Sc₂GaAl₅N₈ (Cm, monoclinic), neutral nitrogen vacancy defect (Vac_N) (next to 3 Al and 1 Sc), 32 atoms per supercell
functional: revPBE0
remark: doubtful
net spin magnetisation per cell: 0.500 Bohr magnetons
largest atomic spin magnetic moment: 0.083 Bohr magnetons

La₂CuSn₄ (Pm, monoclinic)
functional: vdW-DF2
electronic density of states near the Fermi level (within about 0.4 eV): 0.354 states/eV per atom

ZrTaC₂, (010) thin film, around 9 Å in thickness
functional: GAM
theoretical electronic band gap: 0.00 eV

VTeSe4 (C2/m), Po substituting for Te, 1 in 6
functional: rVV10
substitution energy: -0.04 eV

Ba₂LaTaO₆ (R3̄, rhombohedral), iridium atom occupying a tantalum lattice site (Ir_Ta), 1-in-4 replacement
functional: evGW@r2SCAN
theoretical maximum bandgap in the neighbourhood of the Fermi energy: 2.226 eV
theoretical HOMO-LUMO energy gap ΔEHL: 1.742 eV

Au₂Zn₂In (I4/mmm, tetragonal), neutral gold-on-zinc antisite (Au_Zn), 25 atoms per supercell
functional: r2SCAN
electronic density of states near the Fermi level (within about 0.4 eV): 0.318 states/eV per atom

Co₄NiAl₃(112̄0) surface (R3m, rhombohedral), 3.9 Å thick film
functional: PBEsol
net spin moment: 0.78 μB per atom

TaWMo₂(010) surface (Immm, orthorhombic), 6.7 Å thick film
functional: r2SCAN
vacuum work function: 4.76 eV